First-principles data

CaSbI2 (P-3m1) / rev-vdW-DF2 / net magnetization 0.00 μB per atom